Computed values

formula & space group & theory & remark & magnetization M [μB per atom] \\
\hline
Ta5Ge3B & P63/mcm & r2SCAN & - & 0.00 \\
Pd5Li & C2/m & r2SCAN & the magnetic order is undecided & 0.20 \\
GaHg2CuSe4 & I-4 & r2SCAN+rVV10 & - & 0.00 \\
Al3RuSc4 & P4/mmm & r2SCAN & - & 0.00 \\
Au3YCa2 & Cmmm & r2SCAN+rVV10 & - & 0.00 \\
SnCr2SeO8 & Cmmm & r2SCAN+U & - & 0.00 \\
BiNdO2Br2 & P4/nmm & r2SCAN & 4f moments left out & 0.00 \\
AlZnSbTe & Pmn21 & HSE06 & - & 0.00 \\
Ir3PuB2 & P6/mmm & r2SCAN & - & 0.00 \\
Ba3AlAs3 & Cmce & r2SCAN+rVV10 & - & 0.00 \\
Ta8BaO14 & Pbam & r2SCAN & - & 0.00 \\
CoMn5 & Cmmm & r2SCAN & - & 0.00 \\
pyrochlore Sn2La2O7 & - & HSE06 & - & 0.00 \\
Ba4Ag3Mn2O4S4 & Ibam & r2SCAN & the magnetic order is undecided & 0.00 \\
AlRbO2 & Fd-3m & r2SCAN & - & 0.00 \\
Mg(BrO3)2·H2O & P21/c & r2SCAN0 & - & 0.00 \\